Computed values

Within r2SCAN, Pd6Ba2GeAs [R-3m, No. 166] is found to have a density of states within about 0.4 eV of the Fermi level of 0.353 states/eV per atom.

Within r2SCAN+rVV10, Co substituting for V in α-Sr2VO4 [I4/mmm] (1 in 5) (remark: doubtful: the run may have ended in a false, metastable or unconverged electronic or spin state) is found to have a density of states within about 0.4 eV of the Fermi level of 0.245 states/eV per atom, a spin polarisation near the Fermi level of 32.62 %, a net spin moment of the cell of 5.914 μB and a largest spin moment on one atom of 2.809 μB.

Within PBEsol, RuSrPF(1 0 0) [P4/nmm, No. 129] (14.0 Å film) is found to have a work function of 3.61 eV.

Within PBEsol, a fluorine-for-carbon substitution in Zr2C [C2/m, No. 12] (1 in 12) is found to have a density of states within about 0.4 eV of the Fermi level of 0.600 states/eV per atom.

Sr3Si2As4 [C2/c] was studied in HSE06 (remark: doubtful: it includes the strain energy of another functional's geometry), where its formation energy equals -0.95 eV/atom.

Ni2Cu2AuZr [Imm2, No. 44] was studied in HLE17 (remark: doubtful: the average over energy may be far from the value at the Fermi level itself, and can even change the other way), where its density of states within about 0.4 eV of the Fermi level equals 0.493 states/eV per atom.

Within HSE06, a silicon-for-aluminum substitution (site 2 of 3) in Al2S3 [R-3, No. 148] (1 in 16) is found to have a lattice constant a of 5.988 Å, a lattice constant c of 17.02 Å, a mean distance from the doped site to its 6 nearest neighbours of 2.400 Å and a change in volume per atom of 0.140 %.

The (100) surface of NpCu2Ge2 [I4/mmm] (6.0 Å film) was studied in r2SCAN, where its work function equals 4.10 eV.

Within PBEsol, Al5Ni4Co3Ti2 [P4mm, No. 99] is found to have a bulk modulus of 181 GPa.

Ir2V(0 0 1) [I4_1/amd, No. 141] (5.8 Å film) was studied in LDA (remark: doubtful: it includes the strain energy of another functional's geometry), where its surface energy equals 3.84 J/m2.

Within TM, NiTaP(0 1 0) [Pnma, No. 62] (7.1 Å film) (remark: doubtful: it includes the strain energy of another functional's geometry) is found to have a surface energy of 2.66 J/m2.

Within r2SCAN, LaNaCs2Br4Cl2 [I4/mmm, No. 139] (remark: doubtful: the cell and its end members may not have kept one structure) is found to have an energy of mixing from Cs2NaLaCl6 and Cs2NaLaBr6 in the I4/mmm structure of 1.205 meV/atom.

CrV5 [Cmmm, No. 65] was studied in r2SCAN, where its lattice constant a equals 4.048 Å, its lattice constant b equals 12.89 Å, its lattice constant c equals 2.965 Å, its density equals 6.582 g/cm³, its mean distance to the nearest neighbour equals 2.511 Å and its shortest distance between two atoms equals 2.509 Å.

Sc3Si(0 0 1) [Pnma, No. 62] (8.4 Å film) was studied in HSE06, where its work function equals 3.00 eV.

Within PBEsol, a rhenium-for-indium substitution in ZnGaInO4 [R3m, No. 160] (1 in 4) (remark: doubtful: the moment doesn't fit the electron count, so bands are partly filled on this k-mesh) is found to have a net spin moment of the cell of 2.614 μB and a largest spin moment on one atom of 2.111 μB.

Ir4Cu3Pd [C222] was studied in HSE06, where its formation energy equals 0.16 eV/atom.